DFT (PBEsol) predicts that L10 PtNi has a density of electronic states g(E) within roughly 0.2 eV on either side of the Fermi level of 1.464 states/eV per atom, a Fermi-surface average of v_F of 3.618 10⁵ m/s, a direction-averaged Drude plasma frequency of 7.545 eV, a free-carrier plasma energy in the ab plane of 7.198 eV, a c-axis Drude plasma frequency of 8.194 eV and a mean ρ_0 × λ over crystal directions of 4.111 10⁻¹⁶ Ω m².

PBE+D3(BJ) gives PbSnBa2O6 (P4/mmm) (biaxial ε_∥ = -1%, (100) plane) (remark: doubtful) a density of electronic states g(E) within roughly 0.2 eV on either side of the Fermi level of 0.030 states/eV per atom.

DFT (PBEsol) gives CrBaS2 (P4/nmm) (remark: doubtful) a density of electronic states g(E) within roughly 0.2 eV on either side of the Fermi level of 0.138 states/eV per atom and a spin polarization near the Fermi level of 60.72 %.

PBEsol+SOC gives SnGe3 (P3m1) (-0.8% biaxial strain in the (0001) plane) a density of electronic states g(E) within roughly 0.2 eV on either side of the Fermi level of 0.096 states/eV per atom, a strain energy per atom of 1.461 meV per atom and an average of the two in-plane principal stresses (tension taken as positive) of -1.129 GPa.

AM05 predicts that Cu3Ni3LiGe (Amm2) has a density of electronic states g(E) within roughly 0.2 eV on either side of the Fermi level of 0.470 states/eV per atom.

DFT-LDA predicts that GaGe (F-43m) has a density of electronic states g(E) within roughly 0.2 eV on either side of the Fermi level of 0.563 states/eV per atom, a Fermi-surface average of v_F of 7.793 10⁵ m/s, an elastic constant C11 of 60.43 GPa, an elastic constant C12 of 61.86 GPa and an elastic constant C44 of 3.32 GPa.

r2SCAN meta-GGA predicts that IrTi3Si4 (Pm) ([001] axis strained uniaxially by -1%) has a density of electronic states g(E) within roughly 0.2 eV on either side of the Fermi level of 0.476 states/eV per atom.

WC gives Co3Ni3W2 (Amm2) (fixed W2Rh3Co3 cell) a density of electronic states g(E) within roughly 0.2 eV on either side of the Fermi level of 0.904 states/eV per atom and a largest atomic spin magnetic moment of 0.000 μ_B.